{"formula": "GeSbTe3", "sg": "Cm, No. 8", "xc": "r2SCAN+rVV10", "calculated VBM–CBM gap [eV]": 0.00}